Computed values

Crystal; Symmetry; Functional; Remark; E_mix (ref. Cu2ZnSiS2Se2 and Cu2CdSiS2Se2, both C2) [meV/atom]
Cu4ZnCdSi2S4Se4; P1, #1; B3LYP; doubtful: it includes the strain energy of another functional's geometry; 4.742